Simulation summary

Q: What does vdW-DF give for an ultrathin sheet of Nb$_2$WS$_5$Se (space group Cm) (2-layer-thick film)?
A: The density of states within about 0.2 eV of the Fermi level is 0.681 states/eV per atom.

Q: What does r²SCAN+SOC give for a substitutional Zn impurity at the Ag site (3-fold site) in AgTeO$_3$ (space group P2$_1$/m) (12.5% Zn-doped)?
A: The calculated widest gap near the Fermi level is 1.533 eV and the calculated gap between filled and empty levels is 0.000 eV.

Task: estimate the DFT-HSE06 result for the (100) surface plane of HoRu₂Si₂ (space group I4/mmm, #139) (4.1 Å thick film).
Answer: net magnetic moment 0.86 μB/atom

Task: estimate the DFT (LDA) result for the (100) surface of Mg4AgCu (space group I422) (9.7 Å film).
Answer: work function 3.69 eV

Q: What does BEEF-vdW give for the Sc$_3$CuZn$_3$Si$_2$ (10$\bar{1}$0) surface (space group P$\bar{6}$2m) (22.1 Å thick film) (remark: doubtful: it includes the strain energy of another functional's geometry)?
A: The surface energy is 1.62 J/m2.

Task: estimate the DFT-r2SCAN result for a neutral Rh vacancy in Y2HfRh2 (space group P4/mbm) (30-atom cell).
Answer: mean outward shift of the defect site's first shell of neighbours 0.037 Å and largest shift of a host atom 0.213 Å

Task: estimate the r²SCAN+SOC result for the Sr$_2$Au$_2$Sb (100) surface (space group Immm) (11.4 Å thick film).
Answer: density of states within about 0.2 eV of the Fermi level 0.306 states/eV per atom

Task: estimate the MACE-MPA-0 (machine-learned potential) result for Na$_2$PdZnO$_4$ (space group P2/m).
Answer: bulk modulus 85 GPa